r2SCAN meta-GGA gives interstitial Ga diffusion in ordered Hf0.5Zr0.5O2 (Pc) (an ordered alloy, path: the lowest for long-range travel along one line, charge +1) (remark: a rival form or path lies close; not checked against measurements) an activation energy for migration under hydrostatic strain, volume change -1.5% of 1.839 eV, an activation energy for migration under hydrostatic strain, volume change +1.5% of 1.460 eV, a diffusion barrier at -2% equibiaxial strain in the (001) plane of 2.055 eV, an activation energy for migration with uniaxial stress along [100] giving -1% strain of 1.720 eV and an activation energy for migration with uniaxial stress along [100] giving +1% strain of 1.583 eV.
transition-state theory on optB88-vdW//r2SCAN+rVV10 predicts that the reaction Mo(CO)6 → Mo(CO)5* + CO* at a full inhibitor layer of methanethiol (bound by MeSH → CH3S* + ½ H2; 8.1 per nm²) on bare tungsten(110) (1.48 nm² cell, gas at 10 Pa) (remark: not checked against measurements; a higher saddle may lie on the way; from a constrained structure, not a true saddle; other bonds change too; the inhibitors move aside, over an unknown barrier; the top may be a constrained point on the way into the layer; with estimated vibrations) has a log10 of the rate constant from the adsorbed state in s⁻¹ at 250 °C of -20.5.
DFT (PBEsol) gives Mo solute at the Σ7(0001) twist GB in hcp Ru (0.75 solute atoms per nm²) (remark: the same calculation in r2SCAN missed its lab check) a segregation energy at the most favorable segregation site, referenced to the lowest-energy bulk Ru site (negative means segregation is favorable) of -0.14 eV.
ωB97M(2)//PBE0-D3(BJ) predicts that the gas-phase reaction InEt2(hmds) + NH3 → InEt2(NH2) + SiMe3(NHSiMe3) (hmds: bis(trimethylsilyl)amido) (remark: not checked against measurements; the saddle lies below the separated products; the barrier from the reactants' complex may be much higher) has a one-step enthalpic barrier at 298 K, measured from the isolated reactants of 2.7 kJ/mol.
r2SCAN+rVV10 predicts that HfCl4 adsorbed on bare α-Al2O3(0001) (coverage 0.73 per nm², intact) (remark: at best metastable, as a reacted form is lower in r2SCAN+rVV10) has an E_def(surface) of 2.79 eV, an adsorbate preparation energy of 4.33 eV, an adsorbate-surface interaction energy E_int at the adsorbed geometry of -11.49 eV, a non-local van der Waals contribution to the adsorption energy of -0.63 eV, a ΔZPE of adsorption of 0.05 eV and a highest-frequency harmonic mode of the adsorbate of 369 cm-1.
rev-vdW-DF2//r2SCAN+rVV10 predicts that the etch step SF6(g) → F (on 3 Mo) + SF5 (near the surface, with no covalent bond to it), where the SF5 is held as an anion (SF6 breaking its S-F bond) on monolayer MoS2, with one top S in 16 missing (1.40 nm² cell) (remark: not checked against measurements) has an initial-state adsorption energy E_ad (negative for binding) of -0.27 eV and a reaction energy from separated reactants to product of -1.47 eV.
LAK on r2SCAN geometries gives a hydroxyl's O at interstitial H (charge +1) in amorphous InGaZnO_x (In/Ga/Zn molar ratio 4/2/3) (remark: such values missed their lab check; a learned potential made the glass; some sites aren't minima in HSE06; some sites include a lasting rearrangement of the glass) an average magnitude of C_Q = e²qQ/h for ¹⁷O across 23 sites of 5.44 MHz, a 23-site minimum of the magnitude of C_Q = eQV_zz/h for O-17 of 3.60 MHz, a maximum magnitude of the ¹⁷O quadrupolar coupling constant C_Q over 23 sites of 7.01 MHz, a site-to-site variation in the absolute ¹⁷O quadrupole coupling constant C_Q (1σ, 23 sites) of 1.06 MHz, an average absolute ¹⁷O quadrupole coupling constant C_Q for the 6 sites where O is bonded to 2 In and 1 Zn of 5.01 MHz and a size of the quadrupole coupling C_Q of ¹⁷O (mean over the 3 sites where it's bonded to 3 In) of 6.15 MHz.
ωB97M-V//r2SCAN+rVV10 gives the reaction O-[C3H9Si]* + Hf(MeCp)2Me2 → O-Hf(MeCp)2Me* + [C3H9Si]Me (Hf(MeCp)2Me2 = dimethylbis(methylcyclopentadienyl)hafnium) at a full inhibitor layer of (dimethylamino)trimethylsilane (bound by SiMe3(NMe2) + H* → SiC3H9* + C2H7N; 2.5 per nm²) on amorphous HfO2 with 6.7 OH per nm² (1.19 nm² cell) (remark: not checked against measurements; from a constrained structure, not a true saddle; one patch of a glass that a learned potential made) a transition-state energy referenced to the reactants at infinite separation of 2.75 eV and a surface reaction barrier starting from the adsorbed state of 3.65 eV.